Computed values

Q: What does DFT-r2SCAN give for Gd2 O5 Re1 (#85)?
A: The modulus of elasticity in shear is 67 GPa and the Young's modulus E is 175 GPa.

Q: What does r²SCAN0 give for chalcopyrite CuGaS2?
A: The net magnetic moment μ is 0.0 μB/atom.

Task: estimate the r²SCAN+U result for As4 Cu2 Mg3 O16 (#1).
Answer: formation enthalpy -1.6 eV/atom

Task: estimate the DFT-r2SCAN result for Ge1 In1 Pd4 (012) (#62).
Answer: E_surf 1.3 J/m2

Task: estimate the r²SCAN+rVV10 result for S6 Sc1 Y3 (#148).
Answer: BTE-calculated LTC along the a axis at 300 K using r2SCAN 5.42 W/m·K, lattice contribution to the thermal conductivity along b at 300 K (Boltzmann transport, r2SCAN meta-GGA) 5.42 W/m·K, phonon thermal conductivity along the c axis at 300 K from r2SCAN Boltzmann transport calculations 4.46 W/m·K, cutoff MFP giving half of the total lattice thermal conductivity at 300 K by the BTE with the r2SCAN meta-GGA 93.7 nm, isotopically pure average lattice thermal conductivity at 300 K (r2SCAN, BTE) 5.11 W/m·K and fractional four-phonon contribution to the inverse lifetime of heat-carrying phonons at 300 K from Boltzmann transport theory at the r2SCAN level 4.4 %

Q: What does a photodiode's simulation (drift-diffusion, with HSE06's gap and AMSET on r²SCAN's bands) give for Ba1 Cu1 Te3 Y1 (#63)?
A: The photodiode f_3dB is 1.98 GHz, the efficiency-bandwidth product is 1.98 GHz, the saturation photocurrent density is 152.7 A/cm² and the quantum efficiency η at λ = 248 nm is 100 %.

Task: estimate the r²SCAN, from the optical spectrum result for Cu2 Si2 Y1 (#139).
Answer: plasma frequency of the conduction electrons 5.02 eV

Task: estimate the r²SCAN+U result for Al1 Fe2 O7 Sr2 Y1 (#46).
Answer: mass density 4.91 g/cm3 and signed distance to the hull of all other phases (positive above) 62 meV/atom

Q: What does DFT-r2SCAN give for Ag3 Se4 Ti1 (#215)?
A: The mass density is 4.76 g/cm3, the signed distance to the hull of all other phases (positive above) is 47 meV/atom, the crystal binding energy relative to isolated atoms is 3.44 eV/atom and the density of states at the Fermi energy is 0.58 per eV per atom.

Task: estimate the DFT-r2SCAN result for Co1 Ga1 La2 O6 (#148).
Answer: clamped-ion dielectric permittivity ε(∞) 5.78, lowest zone-centre optical mode frequency 69 cm⁻¹, frequency of the highest optical mode at the Γ point (LO–TO splitting included) 720 cm⁻¹ and mean polar phonon frequency 185 cm⁻¹

Q: What does DFT-r2SCAN give for the (10-12) surface of NiVTe2 (P-3m1)?
A: The E_surf is 0.5 J/m2.

Task: estimate the DFT-r2SCAN result for ordered AuIn0.5Ga0.5 (#59).
Answer: bandwidth of hyperbolic dispersion 0.00 eV, chroma √(a*² + b*²) 1, L* 91, a* (redness/greenness) -1, b* value 0.0 and smallest principal value of ħω_p 6.93 eV

Q: What does DFT-HSE06 give for Au4 Mo5 O17 (#2)?
A: The calculated E_g (direct) is 2.79 eV, the mass density is 4.19 g/cm3 and the signed distance to the hull of all other phases (positive above) is 98 meV/atom.

Q: What does r²SCAN+rVV10 give for K1 S2 Sc1 (#194)?
A: The maximum acousto-optical figure of merit n⁶p²/(ρv³) for longitudinal sound waves is 2.86 10⁻¹⁵ s³/kg, the largest Brillouin scattering figure of merit n⁷p²/ρv is 278 10⁻⁹ m² s/kg, the pressure dependence of the mean index of refraction d⟨n⟩/dP is 10.01 10⁻³ per GPa and the largest stress-optical coefficient is 3.78 per TPa.

Q: What does DFT-r2SCAN give for Al1 Bi1 O6 Te1 (10-11) (#149) (remark: may be polar)?
A: The E_surf is 1.2 J/m2.

Q: What does DFT-r2SCAN give for Be1 Te1 (#216)?
A: The BTE-calculated LTC along the a axis at 300 K using r2SCAN is 77.55 W/m·K, the lattice contribution to the thermal conductivity along b at 300 K (Boltzmann transport, r2SCAN meta-GGA) is 77.55 W/m·K, the phonon thermal conductivity along the c axis at 300 K from r2SCAN Boltzmann transport calculations is 77.55 W/m·K, the cutoff MFP giving half of the total lattice thermal conductivity at 300 K by the BTE with the r2SCAN meta-GGA is 163.3 nm, the isotopically pure average lattice thermal conductivity at 300 K (r2SCAN, BTE) is 153.57 W/m·K and the fractional four-phonon contribution to the inverse lifetime of heat-carrying phonons at 300 K from Boltzmann transport theory at the r2SCAN level is 10.1 %.